r2SCAN run on Fe4B [Pm-3m] finished: formation energy = 0.2 eV/atom
r2SCAN run on HfZr2N4 [Cmcm, #63] finished: formation energy = -1.8 eV/atom
r2SCAN run on Li3ScAs2 [P-3m1, #164] finished: formation energy = -1.1 eV/atom
r2SCAN run on Er2Ni2Sn [P4/mbm, #127] finished: formation energy = -0.6 eV/atom